[PBE0-D3(BJ)//ωB97X-D3(BJ)] the gas-phase ligand exchange Pt(acac)2 + SiH(CH3)3 → PtH(acac) + Si(CH3)3(OC(CH3)(CHC(CH3)(O))), acac: acetylacetonate (remark: not checked against measurements): reaction enthalpy ΔHr (298 K) = 114.4 kJ mol⁻¹
[r²SCAN-D4//ωB97X-D3(BJ)] gas-phase insertion pathway from WF6 + SiHCl to W(SiHClF)F5 (remark: the same calculation in ωB97M-V missed its lab check on transition metals' reaction enthalpies): reaction enthalpy ΔHr (298 K) = -166.9 kJ mol⁻¹